{"compound": "vanadium-doped 2H-MoS2 (P63/mmc) at a doping level of 5.8×10²⁰ atoms/cm³ (3.12% Mo-site substitution)", "system": "bulk layered material, ordered neutral dopants, lattice constants fixed at pristine r2SCAN+rVV10 values, SOC neglected", "method": "r2SCAN on r2SCAN+rVV10 geometries", "remark": "not checked against measurements", "EV − EF (undoped host with the same number of holes in jellium) [eV]": 0.320}
{"compound": "cadmium-doped InAlP2 (P-4m2) with [Cd_Al] = 1.4×10²¹ cm⁻³ (12.5% of that sublattice)", "system": "ordered alloy phase, periodic dopants in the neutral charge state, undoped r2SCAN lattice vectors, spin-orbit effects omitted", "method": "LAK on r2SCAN geometries", "remark": "not checked against measurements", "EV − EF (undoped host with the same number of holes in jellium) [eV]": 0.279}
{"compound": "Na-substituted ZnSe (F-43m, Zn-site dopant fraction 6.25%, dopant concentration 1.4×10²¹ cm⁻³)", "system": "regularly spaced neutral dopants, constrained to the pristine r2SCAN cell, no SO coupling", "method": "r2SCAN", "remark": "not checked against measurements", "EV − EF (undoped host with the same number of holes in jellium) [eV]": 0.223}
{"compound": "C-substituted AlAs (F-43m, 3.12% C occupancy on the As site, 6.8×10²⁰ cm⁻³)", "system": "regularly spaced neutral dopants, constrained to the pristine r2SCAN cell, no SO coupling", "method": "r2SCAN", "remark": "not checked against measurements", "Fermi level position below the valence band maximum [eV]": 0.129, "εc − εF [eV]": 1.905}
{"compound": "Be-substituted AlAs (F-43m, Al-site dopant fraction 6.25%, dopant concentration 1.4×10²¹ cm⁻³)", "system": "regularly spaced neutral dopants, constrained to the pristine r2SCAN cell, no SO coupling", "method": "LAK on r2SCAN geometries", "remark": "not checked against measurements", "Fermi level position below the valence band maximum [eV]": 0.227, "εc − εF [eV]": 2.367}
{"compound": "Li-substituted CdTe (F-43m, 6.25% Li occupancy on the Cd site, 9.0×10²⁰ cm⁻³)", "system": "ordered neutral dopants, r2SCAN+rVV10 lattice parameters of the pristine host, spin-orbit coupling neglected", "method": "HSE06 on r2SCAN geometries", "remark": "not checked against measurements", "EV − EF (undoped host with the same number of holes in jellium) [eV]": 0.209}
{"compound": "Cd-doped InAlP2 (P-4m2, 6.25% of Al sites substituted, 6.8×10²⁰ cm⁻³)", "system": "ordered alloy phase, periodic dopants in the neutral charge state, undoped r2SCAN lattice vectors, spin-orbit effects omitted", "method": "r2SCAN", "remark": "not checked against measurements", "E_VBM − EF (pristine host, rigid bands, equal hole concentration) [eV]": 0.213, "rigid-band DOS at EF of the host at the same p-type carrier concentration [per eV per cm³]": 6.8e+21}
{"compound": "Mg-substituted AlAs (F-43m, 3.12% Mg occupancy on the Al site, 6.8×10²⁰ cm⁻³)", "system": "regularly spaced neutral dopants, constrained to the pristine r2SCAN cell, no SO coupling", "method": "r2SCAN", "remark": "not checked against measurements", "Fermi level position below the valence band maximum [eV]": 0.125, "εc − εF [eV]": 1.908}
{"compound": "GaAlAs2 (P-4m2) with Cd on 6.25% of the Ga sites (6.8×10²⁰ cm⁻³)", "system": "ordered alloy, periodic array of neutral dopants, at the undoped r2SCAN lattice, no spin-orbit coupling", "method": "LAK on r2SCAN geometries", "remark": "not checked against measurements", "EV − EF (undoped host with the same number of holes in jellium) [eV]": 0.185}
{"compound": "ZnSe (F-43m) with Na on 3.12% of the Zn sites (6.9×10²⁰ cm⁻³)", "system": "periodic array of neutral dopants, at the undoped r2SCAN lattice, no spin-orbit coupling", "method": "r2SCAN", "remark": "not checked against measurements", "EV − EF (undoped host with the same number of holes in jellium) [eV]": 0.143}
{"compound": "Cd-substituted GaSb (F-43m, 1.56% Cd occupancy on the Ga site, 2.7×10²⁰ cm⁻³)", "system": "ordered neutral dopants, r2SCAN+rVV10 lattice parameters of the pristine host, spin-orbit coupling neglected", "method": "r2SCAN", "remark": "not checked against measurements", "E_VBM − EF (pristine host, rigid bands, equal hole concentration) [eV]": 0.163, "rigid-band DOS at EF of the host at the same p-type carrier concentration [per eV per cm³]": 2.6e+21}
{"compound": "zinc-doped InAlP2 (P-4m2) with [Zn_Al] = 1.4×10²¹ cm⁻³ (12.5% of that sublattice)", "system": "ordered alloy phase, periodic dopants in the neutral charge state, undoped r2SCAN lattice vectors, spin-orbit effects omitted", "method": "r2SCAN", "remark": "not checked against measurements", "EV − EF (undoped host with the same number of holes in jellium) [eV]": 0.293}